First-principles data

## Fe2MnSi3 (Cmmm)
r2SCAN meta-GGA results
compression modulus: 261 GPa

## Hf6Zr4SnO21 (P-1)
HSE06 hybrid DFT results
calculated min. direct gap: 3.37 eV

## NbAgCs2S4(001) surface (Fddd), against: InP
HSE06, as a correction to r²SCAN+rVV10 results
remark: about 0.6 eV less on a face of like energy
IP_HSE06: 5.15 eV
HSE06 electron affinity: 1.97 eV

## Nb6I13F (C222_1)
r²SCAN+rVV10 results
ΔHf: -0.77 eV atom⁻¹

## V7Li2Si4S16 (Pm)
r²SCAN+rVV10 results
remark: the magnetic order is undecided
highest magnetic moment on any atom: 2.37 μB
magnetization: 0.07 T
energy by which FM order is favored over the best competing order: -37 meV per magnetic atom

## PdNiTi6 (Pm-3)
DFT (PBEsol) results
net magnetic moment μ: 0.00 Bohr magnetons per atom

## Sr2La2O5 (R-3m)
r2SCAN meta-GGA results
ΔHf: -3.35 eV atom⁻¹

## NaCu2SbS4 (I-4), (211) surface
r²SCAN+rVV10 results
surface formation energy: 0.49 J m⁻²

## AlGaS3(010) surface (Cc)
r²SCAN+rVV10 results
ionisation energy: 6.33 eV

## HgIF(001) surface (P2_1/m)
r²SCAN+rVV10 results
remark: about 1.1 eV more on a face of like energy
semilocal EA: 5.06 eV
VBM depth below vacuum (semi-local functional): 6.15 eV

## Pt3Mn (I4/mmm)
r2SCAN meta-GGA results
ΔHf: -0.44 eV atom⁻¹

## Zn6As3Br2Cl (I2_12_12_1), point defect Li_{Zn}
the study of a defect (r²SCAN+rVV10, against HSE06's band edges, with one trapped carrier's self-interaction removed) results
dopant formation energy ΔEf at EF = E_VBM + Eg/2: 1.38 eV